First-principles data

- Mg3GaAs3 [Pnma]: DFT (r2SCAN) minimum Ga–As interatomic distance 2.46 angstrom, minimum Mg–As interatomic distance 2.61 angstrom
- GaAl2C [R-3m, No. 166]: DFT (r2SCAN) minimum Al–C interatomic distance 2.07 angstrom, minimum Ga–Al interatomic distance 2.47 angstrom
- Rb2PdTe3O12 [R-3m, No. 166]: DFT (r2SCAN) minimum Te–O interatomic distance 1.89 angstrom, minimum Pd–O interatomic distance 1.99 angstrom, minimum Rb–O interatomic distance 2.99 angstrom
- FeRh6Ir [Fm-3m, No. 225]: DFT (r2SCAN) minimum Fe–Rh interatomic distance 2.68 angstrom, minimum Rh–Ir interatomic distance 2.68 angstrom
- RbCdFe2Br8 [C2/m]: r2SCAN+U+rVV10 minimum Fe–Br interatomic distance 2.36 angstrom, minimum Cd–Br interatomic distance 2.74 angstrom, minimum Rb–Br interatomic distance 3.44 angstrom
- Y5PuS6 [C2/m]: DFT (r2SCAN) minimum Y–S interatomic distance 2.74 angstrom, minimum Pu–S interatomic distance 2.80 angstrom
- NaBa3Nd3Si6O20 [Ama2]: DFT (r2SCAN) minimum Si–O interatomic distance 1.59 angstrom, minimum Nd–O interatomic distance 2.33 angstrom, minimum Na–O interatomic distance 2.39 angstrom, minimum Ba–O interatomic distance 2.62 angstrom
- PdP4 [P21/c, No. 14]: DFT (r2SCAN) shortest P–P bond length 2.21 angstrom, minimum Pd–P interatomic distance 2.44 angstrom
- KScGeSe3 [P21/m, No. 11]: r2SCAN+rVV10 minimum Ge–Se interatomic distance 2.44 angstrom, minimum Sc–Se interatomic distance 2.66 angstrom, minimum K–Se interatomic distance 3.26 angstrom
- Ca2AgZn [P21/m, No. 11]: DFT (r2SCAN) minimum Ag–Zn interatomic distance 2.69 angstrom, minimum Ca–Ag interatomic distance 3.16 angstrom
- Fe4CoAl [P4/mmm, No. 123]: DFT (r2SCAN) shortest Fe–Fe bond length 2.48 angstrom, minimum Fe–Co interatomic distance 2.49 angstrom, minimum Fe–Al interatomic distance 2.51 angstrom
- Cu2TiSe3 [P21/m, No. 11]: r2SCAN+rVV10 minimum Ti–Se interatomic distance 2.39 angstrom, minimum Cu–Se interatomic distance 2.40 angstrom
- CaTiMo(PO4)3 [R3c, No. 161]: r2SCAN+U minimum P–O interatomic distance 1.50 angstrom, minimum Ti–O interatomic distance 1.90 angstrom, minimum Mo–O interatomic distance 2.04 angstrom, minimum Ca–O interatomic distance 2.37 angstrom
- La4NiAl [P21/m, No. 11]: DFT (r2SCAN) minimum La–Ni interatomic distance 2.64 angstrom, minimum La–Al interatomic distance 3.20 angstrom
- Bi4V2O11 [P1, No. 1]: r2SCAN+rVV10 minimum V–O interatomic distance 1.65 angstrom, minimum Bi–O interatomic distance 2.09 angstrom
- Sr2PdAuAl4 [Amm2, No. 38]: DFT (r2SCAN) minimum Pd–Al interatomic distance 2.55 angstrom, minimum Au–Al interatomic distance 2.60 angstrom, minimum Sr–Pd interatomic distance 3.13 angstrom, minimum Sr–Au interatomic distance 3.17 angstrom